Calculated properties

Task: estimate the PET-OMat-S (machine-learned potential) result for TaRh2Ru (P4/mmm).
Answer: heat of formation -0.47 eV/atom

Task: estimate the DFT (LDA) result for In2Ga2As3Sb (No. 156).
Answer: heat of formation -0.16 eV/atom